Computed values

crystal	space group	system	functional	remark	result
NbReSi	No. 189	geometry optimized at the r²SCAN level	HSE06 + Boltzmann transport with a constant mean free path	not checked against measurements	transverse orbital magnetoresistance Δρ/ρ (averaged over three axes, with field times mean free path at 100 T nm) 1.9 %; transverse orbital magnetoresistance Δρ/ρ (averaged over three axes, with field times mean free path at 1000 T nm) 52 %; longitudinal orbital magnetoresistance Δρ/ρ (averaged over three axes, with field times mean free path at 100 T nm) 1.0 %; longitudinal orbital magnetoresistance Δρ/ρ (averaged over three axes, with field times mean free path at 1000 T nm) 21 %
HCHO surface species on an WSi2(112) slab (tetragonal, Si-terminated)	-	-	r2SCAN+rVV10//rev-vdW-DF2	the same calculation in rev-vdW-DF2 missed its lab check	adsorption energy (negative if bound) -2.10 eV; formation energy (against CH4(g), H2O(g) and H2(g)) 0.51 eV
hexagonal close-packed Ru	-	Ru-vacancy-assisted migration of Ru-site Pt, path: the lowest for long-range travel within one plane	PBEsol	a rival form or path lies close; this method missed its lab check	migration volume (positive if pressure raises the barrier) 2.7 Å³; slope of the migration barrier with tensile biaxial strain in the (001) plane -79 meV/%; slope of the migration barrier with tensile strain under uniaxial stress along [100] (minimum over orientations) -60 meV/%; slope of the migration barrier with tensile strain under uniaxial stress along [100] (maximum over orientations) 32 meV/%
pyrrole adsorbed on TiN(111), with a full layer of O in the places of the next N, and H on one O in three	-	not dissociated, surface concentration 1.08E14 cm-2	rev-vdW-DF2	not checked against measurements; an idealized termination	adsorption energy (negative if bound) -0.61 eV
3C-SiC	F-43m	Be on C's site, charge +4, Be relaxed off the site, like an interstitial beside a vacancy, no free-carrier scattering, 1e20 defects/cm³	r2SCAN + T-matrix and Boltzmann transport	this method missed its lab check on dopants that give free carriers; the defect's scattering is probably a little low; may not be converged in the phonon mesh	reduction of the lattice thermal conductivity at 300 K 54 %; added thermal resistivity at 300 K 2.4 m K/kW
amorphous Ga-Zn oxide (Ga:Zn = 1:5)	-	Zn atom (bonded to 4 O at 1.94 to 2.15 Å), defect-free, quenched sample 1	r²SCAN	such values missed their lab check; a learned potential made the glass	quadrupole coupling C_Q of ⁶⁷Zn 20.9 MHz; field-gradient asymmetry η 0.49
methylated a-SiO2 representing SiOCH, with surface densities of 2.8 nm⁻² for Si-CH3 and 1.4 nm⁻² for OH	-	reaction O-H* + SiH3(NiPr2) → O-SiH2(NiPr2)* + H2 (SiH3(NiPr2) = (diisopropylamino)silane), supercell area 1.45 nm², p_gas = 10 Pa	transition-state theory on optB88-vdW//r2SCAN+rVV10	r2SCAN+rVV10 missed its lab check on sticking probabilities; one patch of a glass that a learned potential made; the slab may have a lower form; with estimated vibrations	log10 of the rate constant of the reaction from the adsorbed state in s⁻¹ (250 °C) -3.4
w-AlN	-	interstitial O, defect charge +1, spin moment 1 μB, n_def = 1×10²⁰ cm⁻³, scattering by free carriers excluded, direction-averaged	HSE06 (partly with r2SCAN force constants) + T-matrix and Boltzmann transport	the same calculation in r2SCAN missed its lab check on dopants that give free carriers; the defect's scattering is probably a little low; leaves out scattering by the defect's spin or reorientation	lattice thermal conductivity at 200 K 299 W/(m K); lattice thermal conductivity at 400 K 138 W/(m K); lattice thermal conductivity at 600 K 93.1 W/(m K)